First-principles data

crystal, space group, method, shear modulus [GPa], Young's modulus [GPa], Poisson's ratio, crystal density [g/cc], bulk modulus [GPa], AU
hexagonal Hf3Co2RhGa3, "P-62m, #189", r²SCAN, 64.9, 171, 0.32, 11.4, 157, 1.8
monoclinic RhGe13Si17P, "Pm, #6", r²SCAN, 57.6, 142, 0.23, 3.86, 88.3, 0.32